First-principles data

- Hf<sub>4</sub>Ga<sub>3</sub>Al (Pmm2): r2SCAN absorption of a small sphere in water (400 to 700 nm) 16 μm²/μm³, absorption of a small sphere in water (700 to 1350 nm) 6.8 μm²/μm³
- ScZr<sub>2</sub>Ga<sub>9</sub> (P4/mmm): r2SCAN absorption of a small sphere in water (400 to 700 nm) 12 μm²/μm³, absorption of a small sphere in water (700 to 1350 nm) 4.5 μm²/μm³
- W<sub>2</sub>RuIr (Pmma): r2SCAN absorption of a small sphere in water (400 to 700 nm) 8.9 μm²/μm³, absorption of a small sphere in water (700 to 1350 nm) 4.5 μm²/μm³
- hexagonal PtPb: r2SCAN absorption of a small sphere in water (400 to 700 nm) 17 μm²/μm³, absorption of a small sphere in water (700 to 1350 nm) 3.8 μm²/μm³
- BaSrMg<sub>2</sub>Ge<sub>2</sub> (P4mm): r2SCAN absorption of a small sphere in water (400 to 700 nm) 10 μm²/μm³, absorption of a small sphere in water (700 to 1350 nm) 1.7 μm²/μm³
- InAl<sub>5</sub> (C2/m): r2SCAN absorption of a small sphere in water (400 to 700 nm) 2.3 μm²/μm³, absorption of a small sphere in water (700 to 1350 nm) 0.74 μm²/μm³
- AgZn<sub>6</sub>Ga (R-3): r2SCAN absorption of a small sphere in water (400 to 700 nm) 5.5 μm²/μm³, absorption of a small sphere in water (700 to 1350 nm) 2.0 μm²/μm³
- C15 LaAl<sub>2</sub>: r2SCAN absorption of a small sphere in water (400 to 700 nm) 13 μm²/μm³, absorption of a small sphere in water (700 to 1350 nm) 4.0 μm²/μm³